DFT results

Formula	Functional	d(C_ads–Ru_surf), shortest [angstrom]	Longest intra-adsorbate C-C bond length [angstrom]	C–H bond distance in the adsorbate [angstrom]
CHCCHCC adsorbed on Ru(0001)	rev-vdW-DF2	2.04	1.43	1.09